Calculated properties

At the ωB97X-D3(BJ) level, the product complex of the gas-phase ligand exchange Co(tmeda)Cl2 + Zn(C2H5)2 → Co(tmeda)(C2H5)Cl + Zn(C2H5)Cl (quartet; tmeda: tetramethylethylenediamine) shows a Co-Cl distance (bond that the reaction breaks) of 3.21 Å, a Co-Cl Mayer bond order (bond that the reaction breaks) of 0.07, a Zn-C distance (bond that the reaction breaks) of 2.96 Å, a Zn-C Mayer bond order (bond that the reaction breaks) of 0.06, a Co-C distance (bond that the reaction forms) of 2.01 Å and a Co-C Mayer bond order (bond that the reaction forms) of 0.94.
At the ωB97X-D3(BJ) level, the product complex of the gas-phase ligand exchange CoCl2 + Al(C2H5)3 → Co(C2H5)Cl + Al(C2H5)2Cl (quartet) shows a Co-Cl distance (bond that the reaction breaks) of 2.33 Å, a Co-Cl Mayer bond order (bond that the reaction breaks) of 0.54, a Al-C distance (bond that the reaction breaks) of 4.88 Å, a Al-C Mayer bond order (bond that the reaction breaks) of 0.00, a Co-C distance (bond that the reaction forms) of 1.96 Å and a Co-C Mayer bond order (bond that the reaction forms) of 1.06.
According to ωB97X-D3(BJ), the gas-phase protolysis Co(Me-amd)2 + HCl → Co(Me-amd)Cl + HMe-amd (HMe-amd: N,N'-dimethylacetamidine, Me-amd: N,N'-dimethylacetamidinate) has a Co-Cl distance (new bond in the first product) of 2.15 Å, a Co-Cl Mayer bond order (new bond in the first product) of 1.01, a Hirshfeld charge on the Co in the first product of 0.39 e, a H-N distance (new bond in the second product) of 1.00 Å and a H-N Mayer bond order (new bond in the second product) of 0.97.